NdScGe(001) surface in No. 139 by r2SCAN+rVV10 -> surface energy γ 0.9 J m⁻²
Mg2Zn3SeS4 in I-4m2, (118) surface by r2SCAN -> surface energy γ 0.6 J m⁻²
Y<sub>2</sub>SiTe(10-14) surface in No. 166 by r2SCAN+rVV10 -> surface energy γ 0.8 J m⁻²
Er<sub>5</sub>Ni<sub>3</sub>Al<sub>3</sub>Ge<sub>4</sub>(011) surface in No. 59, nonmagnetic calculation by r2SCAN -> surface energy γ 1.5 J m⁻²
MnPt in P4/mmm, (101) surface by r2SCAN -> surface energy γ 1.8 J m⁻²
CaMg2F6 in P42/mnm, (100) surface by r2SCAN -> surface energy γ 0.7 J m⁻²
Hf<sub>2</sub>Te<sub>3</sub>(2-1-16) surface in No. 148 by r2SCAN+rVV10 -> surface energy γ 0.7 J m⁻²
Er5Rh2O12 in C2/m, (11-2) surface by r2SCAN -> surface energy γ 1.1 J m⁻²
ScZr<sub>3</sub>N<sub>4</sub>(100) surface in No. 65 by r2SCAN -> surface energy γ 1.6 J m⁻²
Cu<sub>13</sub>Al<sub>3</sub>(001) surface in No. 38 by r2SCAN -> surface energy γ 1.7 J m⁻²
Sm2Ti2O7 in Fd-3m, (331) surface by PBEsol -> surface energy γ 1.1 J m⁻²
CaCu<sub>5</sub>(11-20) surface in No. 191 by r2SCAN -> surface energy γ 1.4 J m⁻²